Within RPBE, a threefold-coordinated Ge with a dangling bond, bonded to two Ge and one Si, near the interface of SiO2 on strain-relaxed Si0.25Ge0.75(001) (0.5 Å into the Si0.25Ge0.75 from interface 2, total charge 0, reaction: Ge• + HCl → Ge-Cl + H) (remark: one path at one site in one model; the released atom ends up bonded, not free; more than one step, with one saddle converged; not checked against measurements) is found to have an activation energy of the reverse reaction of 0.98 eV.

The reaction Si-H* + Pt(acac)2 → Si-Pt(acac)* + Hacac (ligand exchange on a hydrogen-ended surface) on hydrogen-passivated Si(100)-2×1 surface with one H bonded to each dimer Si atom (computational cell spanning 1.18 nm^2) was studied in rev-vdW-DF2//r2SCAN+rVV10 (remark: not checked against measurements), where its energy of adsorption of the unreacted species (exothermic taken as negative) equals -0.78 eV, its reaction energy from separated reactants to separated products equals -0.83 eV, its ΔE (separated reactants → adsorbed products, before desorption) equals -0.87 eV and its energy change on desorption of the product molecule (adsorbed → gas) equals 0.04 eV.

AlH2Cl adsorbed on Al/Cu-terminated θ-CuAl2(101) was studied in r2SCAN+rVV10//rev-vdW-DF2 (remark: the same calculation in rev-vdW-DF2 missed its lab check on binding energies), where its harmonic Gibbs free energy of adsorption at 10 Pa and 200 °C equals -0.46 eV, its harmonic Gibbs free energy of adsorption at 10 Pa and 300 °C equals -0.21 eV and its harmonic Gibbs free energy of adsorption at 10 Pa and 400 °C equals 0.04 eV.

Within DD-PBE0 on HSE06 geometries, the phosphorus-vacancy pair (P_Si–v_Zr) in zircon-type ZrSiO4 (charge 0, spin 1/2, about C1 symmetry, nucleus: Zr with 8 O at 2.12 to 2.28 Å, 4.22 Å from the atom with the most spin) (remark: this charge is never the stable one; the isotropic part lacks core polarization) is found to have a b(⁹¹Zr) (axial hf coupling, A∥ = a + 2b) of -0.14 MHz.

Within harmonic transition-state theory on optB88-vdW//rev-vdW-DF2, the reaction Mo(CH2CHCH2)Cp(CO)2* → Mo(cyclo[CCHCHCHCH])(CH2CHCH2)(CO)2* + H* on Mo(321) precovered with 10.8 NH per nm² (1.67 nm² cell) (remark: the same calculation in rev-vdW-DF2 missed its lab check on clean surfaces' barriers; an adsorbed state may be short-lived; it may split as it lands; the barrier may be far too high, as the top wasn't joined to the reactant; no saddle, as the path falls straight to the products; may be too fast, as any rise to the separated fragments isn't counted) is found to have a log10 of the forward rate constant in s⁻¹ at 200 °C of 5.0, a log10 of the forward rate constant in s⁻¹ at 300 °C of 6.1 and a log10 of the forward rate constant in s⁻¹ at 400 °C of 6.8.

The band of the bend of OH bonded to Hf and Si (mixed with the O-C stretch of CH3 bonded to O; one mode per cell) at the reacting site after the step O-Hf(OMe)3* + H2S → O-Hf(OMe)2(SH)* + MeOH (earlier: Hf(OMe)4 monomer binds at O-H and loses OMe as MeOH) on alpha-cristobalite SiO2 (101) surface carrying 4.9 × 10¹⁴ single silanols/cm² (slab model with a cell area of 1.6 nm²) was studied in r2SCAN+rVV10 (remark: such values missed their lab check in r2SCAN+rVV10; the product may have lower forms), where its harmonic vibrational frequency equals 1114 cm-1.

Within DFT (r2SCAN), one B atom captured by the Si monovacancy in trimolybdenum silicide (Pm-3n) (B coordinated by 12 Mo, vacancy formation energy included, referenced to α-rhombohedral B and elemental Si) (remark: not checked against measurements) is found to have an energy of solution ΔE_sol (ZPE not included) of 1.90 eV.

Within rev-vdW-DF2, Si3H8* → SiH3SiH2SiH2* + H* on Cl-precovered Co/Si-terminated CoSi(100) (8.5 Cl/nm²) (periodic surface cell of 1.17 square nanometres) (remark: not checked against measurements; the surface itself rearranges; it may split as it lands; the layer rearranges into a higher form than its reference, and a lower one may exist) is found to have a surface reaction energy ΔE, each adsorbate in its own cell of 0.62 eV.

O on P's site next to Zn on Ga's site in zinc-blende GaP (F-43m) (charge -1, spin 1/2, about Cs symmetry, nucleus: Ga with 4 P at 2.35 to 2.37 Å, 3.92 Å from the atom with the most spin, mean of 2 alike) was studied in DD-PBE0 on HSE06 geometries (remark: this charge is never the stable one; the isotropic part lacks core polarization), where its ⁶⁹Ga isotropic hyperfine coupling equals 148 MHz and its axial hyperfine coupling constant b of ⁶⁹Ga (with A∥ = a + 2b) equals 5.34 MHz.

An arsenic dopant on an oxygen site (As_O) in α-aluminum oxide (R-3c) (total magnetization (μB): 0 for q = +1, 1 for q = 0) was studied in DFT (r2SCAN) (remark: a lower electronic state was found; such energies were too low in their lab check), where its vertical emission energy for radiative capture of an electron by the defect in charge state +1 equals 1.76 eV, its E_opt (vertical), electron photoionization to the conduction band from charge 0 equals 5.70 eV, its Eem^vert (h⁺ capture, initial q = 0) equals 1.45 eV and its vertical photoionisation energy for hole release from charge state +1 equals 5.39 eV.

The reaction BCl3(g) → BCl2* + Cl* (dissociative adsorption) at two bonded surface atoms (bare Ge and bare Ge) on H-terminated Ge(110) except at the reaction site (1.36 nm² simulation cell) was studied in transition-state theory on HSE06-D3(BJ)//r2SCAN+rVV10 (remark: r2SCAN+rVV10 missed its lab check on barriers; a barrierless path may exist), where its common logarithm of the barrier-crossing frequency per free site, in s⁻¹, from the gas at 1 Torr and 400 °C equals 4.3, its common logarithm of the barrier-crossing frequency per free site, in s⁻¹, from the gas at 1 Torr and 500 °C equals 4.0, its log₁₀ of the first-order rate constant for reaction from the adsorbed state, in s⁻¹, at 300 °C equals 11.4, its log₁₀ of the first-order rate constant for reaction from the adsorbed state, in s⁻¹, at 400 °C equals 11.5 and its log₁₀ of the first-order rate constant for reaction from the adsorbed state, in s⁻¹, at 500 °C equals 11.6.

Within DFT (r2SCAN), an In atom (bonded to 5 O; to 6 O without the defect; 2.56 Å from the defect) at an O vacancy (charge 0; the missing O was bonded to 2 In and 1 Zn; nearest metals In at 2.0 Å, Zn at 2.3 Å, In at 2.6 Å, Zn at 2.6 Å and In at 3.0 Å) in a-InGaZnO (In:Ga:Zn = 2:1:3) (remark: not checked against measurements; a learned potential made the glass; it may ionize in a larger cell; with the core hole its sign may differ) is found to have a ΔEB(In 1s, initial state) with respect to the pristine-film In average of 0.49 eV and an In 1s binding energy shift without final-state effects, relative to the same atom in the absence of the defect of 0.32 eV.

Within HSE06-D3//r2SCAN+rVV10, acetic acid adsorbed on GaAs(110), with one OH on each top Ga and one H on each top As (coverage 0.74 per nm², intact) (remark: not checked against measurements; the surface is metastable, as it has a lower form) is found to have an adsorption energy, defined as E(adsorbate/surface) − E(surface) − E(free adsorbate) of -0.92 eV.

α-In2Se3-type In2SeTe2 QL, atomic order Te-In-Se-In-Te (bottom first) (in a form that is polar, but stacked as AbBaC, on the polar form's lattice) was studied in r2SCAN+rVV10 (remark: not checked against measurements), where its relative energy with respect to the polar structure equals 14.00 meV per 5-atom cell.

Within DFT (r2SCAN), a (V_O + 2H) defect near the interface of SiO2 with the GaN(1-100) substrate (in the amorphous SiO2, 0.7 Å away from interface 1) (remark: one site in one model; a metastable level in HSE06; includes a wider rearrangement of the stack; the same calculation in HSE06 missed its lab check) is found to have an ε(+2/+1) − E_VBM, GaN of 2.30 eV.

Within hybrid DFT (HSE06), a bismuth dopant on an yttrium site (Bi_Y) in YAl3N4 (yttrium aluminum nitride) (Cm) (alloy with an ordered atomic arrangement) is found to have a minimum Bi–N interatomic distance in charge state +2 of 2.04 Å, an off-center displacement of Bi (charge state +2) of 0.04 Å, a minimum Bi–N interatomic distance in charge state +1 of 2.11 Å, an off-center displacement of Bi (charge state +1) of 0.07 Å, a minimum Bi–N interatomic distance in charge state 0 of 2.17 Å and an off-center displacement of Bi (charge state 0) of 0.07 Å.

Within r2SCAN+rVV10, a shorted Hf0.5Zr0.5O2-based FeCAP (Pca21 phase, (111) orientation) with Pt(111) electrodes (6 cation planes thick, ordered alloy, fcc Pt strained to fit the film, abrupt single-domain model, polarization counted from cubic fluorite, with 1 O removed for each outermost cation at its top interface, polarized toward the top interface, at the interface that the polarization points away from) (remark: not checked against measurements; an electrode reconstructed; the film became polar in the plane at an interface) is found to have a number of contacts from film O to electrode Pt, normalized by interface area of 6.6 per nm², a minimum O(film)–Pt(electrode) interatomic distance d_min of 2.02 Å, a mean separation of film O and electrode Pt atoms in contact across the interface of 2.15 Å, a number of contacts from film Zr to electrode Pt, normalized by interface area of 8.8 per nm², a minimum Zr(film)–Pt(electrode) interatomic distance d_min of 3.00 Å and a mean separation of film Zr and electrode Pt atoms in contact across the interface of 3.31 Å.

The fluorine-yttrium pair (F_O–Y_Hf) in m-hafnia (charge 0, on the O site with 3 Hf at 2.04 to 2.14 Å, atom: Hf with 6 O at 2.04 to 2.22 Å and 1 F at 2.11 Å, 2.1 Å from the defect) was studied in r2SCAN ΔSCF (remark: such values missed their lab check, which had only other elements; the frozen core may make Hf's shifts 10 to 20% too large), where its Hf 4f binding energy shift with respect to the pristine bulk equals 0.28 eV, its initial-state contribution to the Hf 4f core-level shift relative to the perfect crystal equals 0.25 eV and its core-hole screening component of the hafnium 4f XPS chemical shift vs. the defect-free crystal equals 0.03 eV.

An O atom (bonded to 1 In and 2 Ga; 2.97 Å from the defect) at an O vacancy (charge 0; the missing O was bonded to 1 In and 2 Ga; nearest metals Ga at 1.4 Å, In at 2.0 Å, Ga at 2.7 Å, Ga at 2.9 Å and Ga at 3.3 Å) in amorphous oxide of In and Ga in the atomic ratio 1:5 was studied in DFT (r2SCAN) (remark: not checked against measurements; a learned potential made the glass; with the core hole its sign may differ), where its ΔEB(O 1s, initial state) with respect to the pristine-film O average equals -0.74 eV and its O 1s binding energy shift without final-state effects, relative to the same atom in the absence of the defect equals -0.46 eV.

a (V_N + 2H) defect near the interface of Al2O3 with the Al0.25Ga0.75N(0001) substrate (d = 1.5 Å into Al0.25Ga0.75N, interface 1: Ga-polar Al0.25Ga0.75N(0001)/Al2O3) was studied in hybrid DFT (HSE06) (remark: one site in one model; its depth differs with its charge), where its integrated spin density in charge state +2 equals 1 Bohr magnetons and its Hirshfeld spin on the main spin-bearing atom, Ga, q = +2 equals 0.24 Bohr magnetons.

Within PBEsol on HSE06 geometries, Hf on Al's site next to Hf on Al's site in wurtzite AlN (P63mc) (charge -1, spin 1/2, about Cs symmetry, nucleus: Al with 4 N at 1.80 to 1.90 Å, 3.2 Å from the atom with the most spin, mean of 2 alike) (remark: the isotropic part lacks core polarization) is found to have a ²⁷Al Fermi contact coupling A_iso of 11.8 MHz and a b(²⁷Al) = (A∥ − A_iso)/2 of 1.04 MHz.

interstitial H in a non-crystalline In-Ga-Zn mixed oxide (In:Ga:Zn = 2:2:1 by moles of metal) (168-atom supercell, sample 2, EF at the CBM, referenced to ½H2) was studied in hybrid DFT (HSE06) (remark: a learned potential made the glass; the activation energy is too high, to judge by measurements), where its E_f + Em (lowest formation energy, long-range migration barrier), q = +1 equals 0.16 eV.

Within r2SCAN+rVV10, GaN:Zn,Si (16.7 and 16.7 cat%, respectively), layered hexagonal structure with the layers fixed flat (wz (0001) in-plane lattice, ε∥ = -2%, 1 SQS, Ga32Zn8Si8N48) is found to have an effective coordination number of N of 3.1 and an average length of bonds to N of 1.813 Å.

An O atom (bonded to 3 Ga at 1.81 to 2.00 Å) in amorphous oxide of In and Ga in the atomic ratio 2:1 (undefected host, quenched structure no. 6) was studied in r2SCAN with semicore states (remark: such values missed their lab check; a learned potential made the glass), where its C_Q(¹⁷O) equals 5.34 MHz.

One Kr atom in Ta2O5 (amorphous) (at one cell's bottleneck, in a ring of 6 Ta and 6 O atoms, centred 1.97 Å from the nearest atom of the undisturbed glass, closest contact Kr to O 2.75 Å) was studied in r2SCAN+rVV10 (remark: not checked against measurements; a learned potential made the glass; bonds of the glass change), where its permeation barrier (highest point on the lowest-barrier path through the glass, relative to the free gas) equals 2.11 eV, its diffusion energy barrier ΔE_diff (top of the easiest pathway through the glass, with the lowest-energy site as zero) equals 2.01 eV and its ZPE correction to the activation energy of permeation equals 0.02 eV.

Within rev-vdW-DF2//r2SCAN+rVV10, the reaction Ta-N-H* + Si2Cl6 → Ta-N-Si(SiCl3)Cl2* + HCl (next cycle's ligand exchange; following N-H* + TaCl5 → N-TaCl4* + HCl and then N-TaCl4* + NH3 → N-TaCl3(NH2)* + HCl and then N-TaCl3(NH2)* + NH3 → N-TaCl2(NH2)2* + HCl and then N-TaCl2(NH2)2* + NH3 → N-TaCl(NH2)3* + HCl and then N-TaCl(NH2)3* + NH3 → N-Ta(NH2)4* + HCl; the grafted Ta is bonded to one NH of the surface; SiCl3 = trichlorosilyl) on β-Si3N4(0001) with 6.0 NH2 and 6.0 NH per nm² (1.50 nm² cell) (remark: not checked against measurements) is found to have an energy of adsorption of the unreacted species (exothermic taken as negative) of -1.47 eV.

Within PBEsol (partly with r2SCAN force constants) + T-matrix and Boltzmann transport, a magnesium dopant on a zinc site (Mg_Zn) in zinc telluride (with 1 × 10²⁰ cm⁻³ of charge-neutral defects) (remark: the same calculation in r2SCAN missed its lab check; the change in the bonds probably reaches beyond the atoms calculated) is found to have a mode-averaged phonon-defect scattering rate at ν = 0.5 THz of 0.049 ns⁻¹, a mode-averaged phonon-defect scattering rate at ν = 1 THz of 1.7 ns⁻¹, a mode-averaged phonon-defect scattering rate at ν = 1.5 THz of 17 ns⁻¹ and a mode-averaged phonon-defect scattering rate at ν = 2 THz of 7.8 ns⁻¹.

the reaction NiCp(NO)* → Ni(Cp)* + NO* on Ni/Si-terminated NiSi(111) precovered with 2.6 N(CH3)2 per nm² (periodic surface cell of 1.16 square nanometres) was studied in optB88-vdW//rev-vdW-DF2 (remark: the same calculation in rev-vdW-DF2 missed its lab check on clean surfaces' barriers; the layer rearranges into a higher form than its reference, and a lower one may exist; an adsorbed state may be short-lived), where its forward barrier Ea,fwd, referenced to the adsorbed reactant equals 0.73 eV.

the reaction Ru(C6H6)(chd)* + O* → Ru(chd)* + cyclo[CH(O)CHCHCHCHCH]* on Ru(10-11) (chd: 1,3-cyclohexadiene) was studied in harmonic transition-state theory on rev-vdW-DF2 (remark: this method missed its lab check on barriers; an adsorbate's ring lies on the surface, and has nearly left its metal; only an estimate, as no saddle converged), where its common logarithm of the rate constant of the back reaction in s⁻¹ per site, at 300 °C and unit coverages equals -13.9.

Within r2SCAN+rVV10, one Ar atom in MgAl2O4 (amorphous) (most favorable site in one cell, center to nearest glass atom 2.42 Å before insertion, shortest contact after insertion 2.67 Å for Ar–O, no thermal motion) (remark: a learned potential made the glass; bonds of the glass change) is found to have a net Bader charge of the argon atom of -0.06 e, a maximum atomic displacement of the glass of 0.56 Å and a deformation energy of the glass of 0.38 eV.

Within rev-vdW-DF2, the band of the bend of OH bonded to Ga and In (the lower in wavenumber of 2 such; one mode per cell) at the reacting site after the step O-H* + SiH3(NiPr2) → O-SiH3* + HNiPr2 on a-InGaZnO4 (6.9 OH/nm²) (slab model with a cell area of 1.2 nm²) (remark: such values missed their lab check in r2SCAN+rVV10; one small patch, and a learned potential made the glass; the product may have lower forms; less sure, as it couples to atoms that were held) is found to have a harmonic vibrational frequency of 399 cm-1.

the product complex of the gas-phase ligand exchange NiH(tmeda)Cl + AlH3 → NiH2(tmeda) + AlH2Cl (triplet; tmeda: tetramethylethylenediamine) was studied in PBE0-D3(BJ)//ωB97X-D3(BJ) (ωB97X-V for some structures) (remark: not checked against measurements; a ground state's spin is unsure), where its relative enthalpy at 298 K (vs. separated reactants) equals -163.3 kJ mol⁻¹.